1. 4H-SiC in P63mc, Al interstitial defect, 4H phase, defects with charge +1, ignoring phonon scattering by free carriers, mean over crystal directions: PBEsol (partly with r2SCAN force constants) + T-matrix and Boltzmann transport (remark: the same calculation in r2SCAN missed its lab check on dopants that give free carriers; the defect's scattering is probably a little low; from a small supercell, whose images affect the defect strongly) defect concentration for a 10% reduction in lattice thermal conductivity at 300 K 3e+18 per cm³, defect concentration for a 50% reduction in lattice thermal conductivity at 300 K 5.6e+19 per cm³
2. thermal ALD of Ni2Si on Ni-terminated δ-Ni2Si(100) (b < a < c setting) using a Ni(CO)4/Si2Cl6/H2 pulse sequence, doses: 10 Pa for 2 s then 100 Pa for 10 s then 100 Pa for 10 s, with 5 s purges: a mean-field microkinetic model on RPBE//rev-vdW-DF2 (worse than guessing on published processes) (remark: this model missed its lab check; growth from the precursor alone may be false; the model has no sink for the precursor's carbon, so any that stays limits growth; unlimited, CVD-like growth from an endless supply of gas, off the film's composition, with solid C favoured) net growth per cycle (GPC) of Ni at 300 °C 28000 atoms/nm²
3. Nb in Im-3m, freestanding 1.17 nm (110) film, 5-atomic-layer slab, ordered N adsorption on the top side at a coverage of 6.4 × 10¹⁴ atoms/cm²: PBEsol on rescaled r2SCAN geometries (remark: this method missed its lab check on elements' work functions) work function Φ averaged over both faces 4.61 eV
4. reaction 1/3 [CuCl]3(g) + 1/6 (CH3)3CNH2(g) → Cu(s) + 1/6 CH3CCH(g) + 1/6 HCN(g) + HCl(g): RPBE//rev-vdW-DF2 (remark: this method missed its lab check, putting depositions too far uphill) electronic contribution to the reaction energy 0.80 eV, thermodynamic driving force as ΔG of reaction at 200 °C, each gas at 1 bar 0.16 eV, thermodynamic driving force as ΔG of reaction at 300 °C, each gas at 1 bar 0.05 eV, thermodynamic driving force as ΔG of reaction at 400 °C, each gas at 1 bar -0.06 eV
5. bare a-Al2O3, C atom (in C2H5; bonded to 3 H and C) of reacted ZnEt2 (split into C2H5Zn (on O) and C2H5 (on Al)), coverage 0.90 × 10¹⁴ cm⁻²: HSE06 ΔSCF on r2SCAN+rVV10 geometries (remark: its lab check passed, but had no case like this; one small patch, and a learned potential made the glass; other products may be lower) C 1s binding energy (referenced to the vacuum level of the adsorbate-free surface, calibrated to one measured line) 290.12 eV
6. PbSe in Fm-3m, cleavage on the (110) plane, cut between atomic planes 2.18 Å apart, with Pb and Se outermost on both sides: r2SCAN decohesion energy without relaxation at a separation of 1.05 Å beyond the equilibrium interplanar spacing 0.561 J/m^2, decohesion energy without relaxation at a separation of 1.4 Å beyond the equilibrium interplanar spacing 0.738 J/m^2, decohesion energy without relaxation at a separation of 1.9 Å beyond the equilibrium interplanar spacing 0.909 J/m^2, decohesion energy without relaxation at a separation of 2.6 Å beyond the equilibrium interplanar spacing 1.035 J/m^2, decohesion energy without relaxation at a separation of 3.6 Å beyond the equilibrium interplanar spacing 1.103 J/m^2, ideal work of separation (rigid, fully separated) 1.131 J/m^2
7. AlAs(110), otherwise clean, reaction SH* → S* + H* (decomposition of an adsorbed fragment; the group's H moves to a surface As atom that is three or more bonds from its site, and its S atom bonds to a surface Al atom that is two bonds from its site) at two bonded surface atoms (Al-SH and As-H), simulation cell of area 1.36 nm²: HSE06-D3(BJ)//r2SCAN+rVV10 (remark: r2SCAN+rVV10 missed its lab check on barriers; the products lie above the transition state; the saddle covers only part of the step) Ea 0.49 eV
8. Si(100)-(2×1), with one Br on each dimer atom, etch step (*Si)2(*SiBr)SiBr + H(g) → (*Si)(*SiBr)SiHBr + *Si• (H• breaking the Si-Si back bond), 1.18 nm² cell: r2SCAN+rVV10 (remark: the saddle may be that of another motion) zero-point correction to the activation barrier from the adsorbed state 0.01 eV, ZPVE correction to the saddle-point energy relative to isolated reactants 0.04 eV
9. amorphous HfO2 with 6.7 OH per nm², F atom (bonded to Ta; one of 3 alike) of intact adsorbed TaF5, coverage 0.84 per nm²: r2SCAN ΔSCF on r2SCAN+rVV10 geometries (remark: its lab check passed, but had no case like this; one small patch, and a learned potential made the glass) F 1s binding energy (referenced to the vacuum level of the adsorbate-free surface, calibrated to one measured line) 689.71 eV
10. heavily sulfur-doped AlN (P63mc, 2.78% of the nitrogen replaced, 1.3×10²¹ dopant atoms/cm³), periodic neutral doping, host r2SCAN lattice, single mirror plane at the site, without spin-orbit coupling: r2SCAN (remark: not checked against measurements; the conduction band edge is ill-defined) shift of the lowest majority-spin component of the split CBM relative to the undoped CBM -1.124 eV, percentage spectral weight in the lowest-lying majority-spin level of the split conduction band bottom 18 %, energy change from undoped to doped crystal for the second-lowest majority-spin sublevel of the conduction band minimum 0.110 eV, SW of the second-lowest conduction-band-edge sublevel, majority spin 73 %
11. clean (10-10) surface of β-Si3N4, N atom (in C6H17HfN3; bonded to 2 C and Hf; one of 2 alike) of reacted Hf(NMe2)4 (split into C6H17HfN3 (on N and Si), H (on N) and C2H6N (on Si)), coverage 0.76 × 10¹⁴ cm⁻²: PBEsol ΔSCF on r2SCAN+rVV10 geometries (remark: not checked against measurements; other products may be lower) N 1s binding energy shift relative to N bonded to 2 C and one Hf in gas-phase TDMAH 0.95 eV
12. WSi2 in I4/mmm, complex of one Si atom on an W site and one W vacancy: r2SCAN (remark: this method missed its lab check on diffusion in compounds; may not be converged with the cell's size) effective defect formation energy in the stoichiometric compound at 300 °C 5.68 eV
13. aqueous redox couple [Cu(C2H3O3)(H2O)4]⁺/[Cu(C2H3O3)(H2O)], written as [Cu(C2H3O3)(H2O)4]⁺ + e⁻ ⇌ [Cu(C2H3O3)(H2O)] + 3 H2O, ligand, in any protonation state: glycolate: PBE0-D3(BJ)/SMD//B3LYP-D4 with 12 explicit outer waters (remark: the method's mean absolute error on like measurements is 0.19 V) standard electrode potential vs SHE 0.16 V
14. V_O with added F near the a-ZrO2/a-SiO2 interface, 0.3 Å into the a-ZrO2 from interface 1: r2SCAN (remark: one site in one model; a lower structure may be missing; not checked against measurements) Eb(F) at EF = EV of a-ZrO2 (vs. free F atom, Eb > 0 means bound) 3.82 eV, binding energy Eb referenced to an isolated F atom, positive for a bound state, for the Fermi level at the middle of the amorphous ZrO2 band gap 5.81 eV
15. uncoated beta-Ga2O3(010), ordered monolayer of the carboxylic acid C9H18O2 (R-COOH → RCOO* + H*, R = octyl, H* on a surface anion), 4.37 molecules per square nanometre, with 3 in the computational cell: optB88-vdW on rev-vdW-DF2 geometries (remark: not checked against measurements; the uncoated surface has a lower, rebuilt form) ΔE_rxn per molecule (vs uncoated surface + gas, negative if favourable) -3.31 eV
16. hexagonal La2O3 in P-3m1, Cr at the La position, charge 0, spin 3/2, about Cs symmetry, nucleus: La with 7 O at 2.37 to 2.78 Å, 3.9 Å from the atom with the most spin, mean of 2 alike: PBEsol on HSE06 geometries site spin magnetisation (Voronoi-cell integration) 0.004 electrons
17. wurtzite-phase Al0.67Sc0.33N (0001) layer between two grounded Ru (0001) contacts, 8 cation planes thick, ordered alloy with zigzag chains of the rarer cation, hcp Ru strained to fit the film, abrupt single-domain model, with 1/3 N added for each outermost cation at its top interface, polarized toward the top interface: PBEsol on r2SCAN+rVV10 geometries (remark: not checked against measurements) through-thickness electric field in the film (positive along P, negative against it) 2.8 MV/cm
18. H2* → 2 H* on the (110) facet of RhAl, Al/Rh-terminated and precovered with 3.0 N(CH3)2 per nm², A = 1.01 nm²: rev-vdW-DF2 (remark: not checked against measurements; it may split as it lands) ΔrE for separately adsorbed species -0.68 eV
19. third transition state in the aqueous cleavage of the In-O bond of In(OH)2(H2O)-OIn(OH)2(H2O) (a cluster model of In2O3) by NH2OH (by its O), 3 further explicit waters, etchant at 1 mol/L, a path on which the metal first binds the new group; at this point: In-O breaks: B3LYP-D4/C-PCM imaginary frequency (absolute value) 94 cm-1
20. α-quartz SiO2 in P3221, As on Si's site next to Zr on Si's site, net spin 0 μB at charge +1 and 1 μB at charge 0: DD-r2SCAN (remark: one charge is never the lowest (negative U); such values missed their lab check) Franck–Condon relaxation energy in charge state +1 after a vertical transition from charge state 0 3.43 eV, Franck–Condon relaxation energy in charge state 0 after a vertical transition from charge state +1 3.11 eV
21. IrSi in Pnma, Mg at the Si position: r2SCAN (remark: not checked against measurements) solution energy of Mg relative to bulk Mg and bulk Si 1.53 eV
22. Si2H6 on hydroxylated wz-ZnO(0001) with 5.6 nm⁻² bridging OH, molecularly adsorbed at 0.92 per nm²: r2SCAN+rVV10 (remark: the slab has an unscreened polarization field; at best metastable, as a reacted form is lower in r2SCAN+rVV10; a bond of the surface opens) adsorption-induced vacuum level shift 1.12 eV
23. dissociation of adsorbed N2H4 into adsorbed NH2NH and H on the Ir(211) surface precovered with 1.6 MeCp ligands per nm², A = 1.82 nm²: optB88-vdW//rev-vdW-DF2 (remark: the same calculation in rev-vdW-DF2 missed its lab check on clean surfaces' barriers) transition-state energy relative to the adsorbed reactant 0.60 eV, transition-state energy relative to the separately adsorbed products 1.25 eV
24. gaseous ZnMe(CF3), name: methyl(trifluoromethyl)zinc: binary-encounter-Bethe (BEB) theory on Hartree-Fock orbitals with an ωB97M-V threshold (remark: this method missed its lab check) maximum total electron ionization cross section σ_max 9.62 Å²
25. Cr3Si in Pm-3n, randomly placed Si atoms on Cr sites, 6.2 per 100 lattice sites, or 8% of the Cr sites, begun with parallel moments: r2SCAN on PBEsol geometries (remark: this functional tends to overestimate metals' moments) DOS at EF 0.67 states/(eV atom)
26. V_O with added S near the a-La2O3/a-SiO2 interface, 1.8 Å into the a-La2O3 from interface 1: TASK (remark: one site in one model; the passivant doesn't stay bonded at the defect; the defect moves or rebonds away from this site; includes a wider rearrangement of the stack; an unsure charge correction; its depth differs with its charge; the same calculation in HSE06 missed its lab check) trap energy ET − EV for the +6/+2 transition, with respect to the a-La2O3 valence band 1.63 eV
27. an extra Sb atom in amorphous sp²-bonded BN, charge 0, mean over cells: r2SCAN (remark: not checked against measurements; the glass is a bond-switching model; the guest binds to a flaw of the glass in some cells; a lower path may be missing; the glass settles at the lowest site, which raises the barrier; may be too low, as a lower state was found) overall barrier to travel 10 Å from the most stable position 4.35 eV
28. NH3 adsorbed on Ru(10-15) precovered with 1.2 dmpd per nm², 1.69 nm² cell, dmpd: 2,4-dimethylpentadienyl: r2SCAN+rVV10//rev-vdW-DF2 (remark: the same calculation in rev-vdW-DF2 missed its lab check on clean surfaces; the clean surface's cell may differ in width) change in E_ads with respect to the pristine surface (positive = less strongly bound) 0.14 eV
29. splitting of CH3C(C)(CH3)NH2* into co-products CH3C(C)CH3* and NH2* on the (110) face of tungsten: RPBE//rev-vdW-DF2 (remark: not checked against measurements) ΔrE for separately adsorbed species -0.51 eV
30. iodine-doped R3m InGaZnO4 with a dopant concentration of 1.4×10²¹ cm⁻³ (2.78% of the oxygen sites), layered crystal, Ga and Zn never sharing a layer, neutral dopant supercell, site bonded to 1 Ga and 3 Zn, cell not relaxed after doping (undoped r2SCAN lattice), no spin-orbit: TASK on r2SCAN geometries (remark: not checked against measurements) number of free electrons per dopant atom 1
31. Al2Au in Fm-3m, La at the Au position: r2SCAN (remark: not checked against measurements) solution energy of La relative to bulk La and bulk Au 3.73 eV
32. wurtzite AlN in P63mc, Ga at the Al position neighboring Hf at the Al position, 0 charge state, S = 1/2, symmetry close to C1: HSE06 total spin population on the Al atoms 0.34 electrons, total spin population on the Ga atoms 0.01 electrons, total spin population on the Hf atoms 0.32 electrons, total spin population on the N atoms 0.32 electrons